According to r2SCAN's bands with HSE06's correction to the gap (with spin-orbit coupling), Ge₃Si (space group P-4m2, #115) (temperature: 300, carriers: holes, doping: 19) has a theoretical band gap with spin-orbit coupling of 0.84 eV.

According to B3LYP, YGa3Al8P12 (space group P1) has a theoretical band gap with spin-orbit coupling of 2.95 eV, a density of 2.80 g/cm³ and an energy above competing phases of 80 meV/atom.

According to r2SCAN's bands with HSE06's correction to the gap (with spin-orbit coupling), orthorhombic yttrium molybdate (space group Pbcn, #60) (temperature: 300, carriers: electrons, doping: 19) has a theoretical band gap with spin-orbit coupling of 5.47 eV. In the lab, Y2Mo3O12 (phase not stated) shows an optical gap of 4.1 eV (undoped, sol-gel sample, absorbs water, optical absorption).

At the DFT-HSE06 level, Ba₄CaZr₅O₁₅ (space group P4/mmm, #123) shows a theoretical band gap with spin-orbit coupling of 4.63 eV.

At the DFT-HSE06 level, Ag₁₆Mg₈InGa₇F₅₆ (space group C2/m, #12) shows a theoretical band gap with spin-orbit coupling of 3.67 eV.

At the HSEsol level, Al₁₅C₈SbS₈ (space group C2, #5) shows a theoretical band gap with spin-orbit coupling of 0.30 eV, a density of 2.98 g/cm³ and an energy above competing phases of 131 meV/atom.

At the r2SCANh level, Rb₁₆Li₈TlAl₇H₄₈ (space group C2/m, #12) shows a theoretical band gap with spin-orbit coupling of 2.88 eV, a density of 2.62 g/cm³ and an energy above competing phases of 23 meV/atom.

According to r2SCANh, Mg8Ga16Si8SbAs31 (space group Cm) has a theoretical band gap with spin-orbit coupling of 1.52 eV, a density of 4.46 g/cm³ and an energy above competing phases of 22 meV/atom.

At the DFT-HSE06 level, Al₈Ge₇SiO₂₈ (space group P1, #1) shows a theoretical band gap with spin-orbit coupling of 5.75 eV, a density of 3.97 g/cm³ and an energy above competing phases of 16 meV/atom.

According to r2SCAN+U, Sr₄Mg₃CdCo₄(PO₄)₈ (space group P1, #1) has a theoretical band gap with spin-orbit coupling of 3.47 eV.

At the r2SCANh level, Y₃AcBi₈Ta₄O₂₈ (space group P2/m, #10) shows a theoretical band gap with spin-orbit coupling of 2.82 eV, a density of 8.57 g/cm³ and an energy above competing phases of 76 meV/atom.

According to r2SCANh, Ba₈Pt₈WTe₇O₄₈ (space group P312, #149) has a theoretical band gap with spin-orbit coupling of 3.11 eV, a density of 6.77 g/cm³ and an energy above competing phases of 14 meV/atom.

According to HSEsol, Cd₈Zn₇BeTe₁₂Se₄ (space group P1, #1) has a theoretical band gap with spin-orbit coupling of 1.53 eV, a density of 5.79 g/cm³ and an energy above competing phases of 38 meV/atom.

At the r2SCANh level, Mg₁₆Ge₇Si₈CN₃₂ (space group Cm, #8) shows a theoretical band gap with spin-orbit coupling of 3.77 eV, a density of 3.80 g/cm³ and an energy above competing phases of 121 meV/atom.

At the r2SCANh level, Ca₇ZnGe₁₆O₄₀ (space group Cm, #8) shows a theoretical band gap with spin-orbit coupling of 4.56 eV, a density of 5.23 g/cm³ and an energy above competing phases of 13 meV/atom.

At the r2SCANh level, Ca7GeTa12O38 (space group R3) shows a theoretical band gap with spin-orbit coupling of 4.10 eV, a density of 6.52 g/cm³ and an energy above competing phases of 141 meV/atom.

At the HSE06+D3 level, (AsSF₃)(NSF₃)₁₅ (space group Cm, #8) shows a theoretical band gap with spin-orbit coupling of 4.39 eV, a density of 2.19 g/cm³ and an energy above competing phases of 510 meV/atom.

At the DFT-HSE06 level, Ba₈AlRh₇F₄₀ (space group P-1, #2) shows a theoretical band gap with spin-orbit coupling of 2.68 eV.

At the DFT-HSE06 level, Ca₁₄HgZnO₁₆ (space group P4/mmm, #123) shows a theoretical band gap with spin-orbit coupling of 2.72 eV, a density of 4.14 g/cm³ and an energy above competing phases of 46 meV/atom.

At the r2SCANh level, Bi₈ZrSi₇O₂₈ (space group Cm, #8) shows a theoretical band gap with spin-orbit coupling of 2.96 eV, a density of 6.43 g/cm³ and an energy above competing phases of 100 meV/atom.

According to B3LYP, Y4ScIn3(AsO4)8 (space group I-42m) has a theoretical band gap with spin-orbit coupling of 4.77 eV, a density of 4.99 g/cm³ and an energy above competing phases of 36 meV/atom.

At the DFT-HSE06 level, Al8Sb7P (space group F-43m) shows a theoretical band gap with spin-orbit coupling of 1.04 eV, a density of 4.06 g/cm³ and an energy above competing phases of 35 meV/atom.

At the r2SCANh level, Sc₁₆W₁₅N₄₈Te (space group R3, #146) shows a theoretical band gap with spin-orbit coupling of 2.35 eV, a density of 7.71 g/cm³ and an energy above competing phases of 106 meV/atom.

At the DFT-r2SCAN level, NaBa₁₆Cu₃₁O₃₂ (space group C2/m, #12) shows a theoretical band gap with spin-orbit coupling of 1.61 eV.